crystal  system  method  remark  result
the aqueous half-reaction [Fe(C4H4O6)(H2O)4]⁺ + e⁻ ⇌ [Fe(C4H4O6)(H2O)3] + H2O  ligand, in any protonation state: L-tartrate  PBE0-D3(BJ)/SMD//B3LYP-D4 with no outer waters and a literature proton hydration energy  the same calculation in ωB97M-V/SMD missed its lab check; the method's mean absolute error on like measurements is 0.38 V  standard reduction potential vs SHE 0.82 V
Ga–As bond cleavage in GaCl₂(H₂O)-AsH₂ (a cluster model of GaAs) by OH⁻ in aqueous solution  3 further explicit waters, etchant at 1 mol/L, hydrolysis  ωB97M-V/SMD//B3LYP-D4  this method missed its lab check; includes the metal's uptake of water; the metal may hold too few waters  electronic energy of the reactant complex relative to the separated reactants -133.3 kJ/mol; electronic energy of the first transition state relative to the separated reactants (Ga-As breaks) -25.5 kJ/mol; electronic energy of the intermediate relative to the separated reactants (with the bond broken and no new group other than water on the metal) -40.7 kJ/mol; electronic energy of the second transition state relative to the separated reactants (H transfer) -31.7 kJ/mol; electronic energy of the product complex relative to the separated reactants -114.5 kJ/mol
one Cl-for-Al substitution 4.0 Å deep in Al₃Ta(110) with Al termination  -  rev-vdW-DF2  -  height of Cl above the clean surface's top atoms -3.62 Å; displacement of Cl from the lattice site 0.35 Å; distance from Cl to the nearest Ta 2.43 Å; distance from Cl to the nearest Al 2.82 Å; Bader charge of Cl -0.93 e; largest displacement of a host atom 0.11 Å
free-standing wurtzite (P6_3mc) AlN(11-20) slab with 10 cation layers  with 1 NH3 taken up on each face per 27 Å² cell  r2SCAN on r2SCAN+rVV10 geometries  not checked against measurements  surface energy (mean of both faces, relative to the crystal and free NH3 at 0 K) 1.4 J/m2; energy relative to the bulk wurtzite (P63mc) phase and free NH3 at 0 K 226.4 meV per cation; energy change from the bare film (per NH3 taken up, negative if favorable) -1.972 eV
elemental silver  substitutional copper (CuAg)  r2SCAN  the same calculation in PBEsol missed its lab check  relaxation volume -5.3 Å³; slope of the formation energy with tensile biaxial strain in the (111) plane 38 meV/%; slope of the formation energy with tensile strain under uniaxial stress along [100] 5 meV/%
added hydrogen atom in amorphous Ta₄N₅  in one cell, at the most stable site, with nearby atoms Ta 1.89, Ta 1.89, Ta 2.02, N 2.12 Å away, without zero-point energy  RPBE on rescaled r2SCAN geometries  not checked against measurements; a learned potential made the glass  solution energy at the most stable site (per atom, from H2 gas) -0.28 eV
gas-phase dissociative ionization e⁻ + GeMe4 → GeMe3 + CH3⁺ + 2 e⁻  -  r2SCAN-D4//ωB97X-D3(BJ)  not checked against measurements  thermochemical threshold energy at 0 K 13.32 eV
silicon  calcium at an interstitial site (Caᵢ), in its lowest form at each charge  DD-r2SCAN  -  isotropic principal value of the elastic dipole (positive if it expands the crystal) (charge +2, Fermi level at the valence band top) 15.0 eV
MeOH adsorbed on bare α-Al2O3(0001)  coverage 0.73 per nm², intact  RPBE-D3//r2SCAN+rVV10  -  adsorption energy (negative if bound) -1.37 eV
aqueous [Pt(NO3)(H2O)3]⁺  square planar, singlet, ligand bound by 1 O; ligand, in any protonation state: nitrate  ωB97M-V/SMD//B3LYP-D4 with no outer waters  -  intrinsic atomic orbital charge on Pt 0.96 e; intrinsic atomic orbital charge on the NO3 ligand -0.65 e; mean intrinsic atomic orbital charge per water ligand 0.23 e; intrinsic atomic orbital charge on the most positive H 0.459 e
surface dissociation step CHNH* + * → HCN* + H* on Co/Si-terminated CoSi(100)  -  rev-vdW-DF2  -  N-H distance in the transition state (breaking bond) 1.55 Å; magnitude of the transition state's imaginary frequency (rigid slab) 919 cm-1; net Bader charge on the adsorbate in the transition state -1.61 e; zero-point correction to the forward barrier -0.17 eV
CoSi2  open step along [11-2] on the (111) surface, fluorite structure, unreconstructed, terrace ending in a whole Si-Co-Si layer, one layer high, from the vicinal (132) surface with terraces 7.5 Å wide, lowest-energy edge termination in PBEsol at midway chemical potentials, whose least coordinated atom is Si with 5 neighbours, with 1 more Si atom per period than the crystal and its terraces would have  RPBE on rescaled PBEsol geometries  such dipoles came out smaller than the few measured ones  step dipole moment per period (positive if it lowers the work function) 0.265 D
pristine Mo(110)  ordered monolayer of the phosphonic acid C11H25O3P (R-PO(OH)2 → RPO3H* + ½ H2, R = undecyl), 3.58 molecules per nm², 1 per cell  BEEF-vdW on rev-vdW-DF2 geometries  this kind of calculation missed its lab check; such changes were mostly too negative  change in work function on coating -1.83 eV
amorphous mixed oxide of indium, gallium and zinc in the atomic proportions 5:1:6  Zn atom (bonded to 4 O; 2.75 Å from the defect) at interstitial H (charge -1; as H on metal; nearest metals Zn at 1.7 Å, Zn at 1.8 Å, Zn at 2.7 Å, Zn at 3.1 Å and Zn at 3.2 Å)  HSE06 on r2SCAN geometries  such values missed their lab check; a learned potential made the glass; usually not the lowest form at this charge  quadrupole coupling C_Q of ⁶⁷Zn 13.1 MHz
Ca on free-standing graphene with a quadruple vacancy formed by removing one C and its three nearest neighbours  -  r2SCAN+rVV10  this method missed its lab check  binding energy (at its deepest site, against the free atom, positive if bound) 4.36 eV; energy relative to the free atom (at the transition state for passing through) -3.62 eV; energy relative to bulk Ca (at its deepest site) -2.12 eV; energy relative to bulk Ca (at the transition state for passing through) -1.39 eV; energy relative to an adatom on the pristine sheet (at its deepest site) -3.16 eV; energy relative to an adatom on the pristine sheet (at the transition state for passing through) -2.43 eV
amorphous InGaZnO4  Zn atom (bonded to 4 O; 3.88 Å from the defect) at interstitial H (charge -1; as a hydroxyl; nearest metals Zn at 2.4 Å, Zn at 2.5 Å, Ga at 2.5 Å, Ga at 2.5 Å and In at 2.8 Å)  HSE06 on r2SCAN geometries  such values missed their lab check; a learned potential made the glass; metals trap two of the electrons, and in HSE06 such forms are almost never as stable as charge +1  quadrupole coupling C_Q of ⁶⁷Zn 15.8 MHz